isolated Cl⁰–Cd⁰ atom pair, zero of energy at infinitely separated atoms, lowest electronic state obtained | scalar-relativistic LDA (remark: not checked against measurements) | energy relative to the separated atoms at R = 0.25 Å 8614.0 eV | energy relative to the separated atoms at R = 0.3 Å 5742.7 eV | energy relative to the separated atoms at R = 0.35 Å 3948.9 eV | energy relative to the separated atoms at R = 0.4 Å 2758.7 eV | energy relative to the separated atoms at R = 0.5 Å 1470.7 eV | energy relative to the separated atoms at R = 0.6 Å 859.4 eV